DFT results

When the superlattice intrinsic stacking fault on (1 1 1) with displacement vector 1/3[-1 -1 2] in L12 Al3Li is calculated with PBEsol (remark: not checked against measurements), the stacking fault energy is 0.109 J/m².
We ran PBEsol on HSE06 geometries on a pair made of a Cu dopant on a Zn site and a missing Zn atom in wurtzite ZnO (charge 0, spin 3/2, about C1 symmetry, nucleus: O with 1 Cu at 1.82 Å and 2 Zn at 1.95 Å, 1.82 Å from the atom with the most spin) (remark: another electronic state than HSE06's; sensitive to the k-mesh) and found that its isotropic hyperfine interaction with the oxygen-17 nucleus is -9.54 MHz, its anisotropic ¹⁷O hyperfine coupling constant b (A∥ = a + 2b) is -9.52 MHz, its electric quadrupole interaction constant eQV_zz/h of O-17 is -3.08 MHz and its N↑ − N↓ in the atom's Voronoi cell is 0.404 electrons.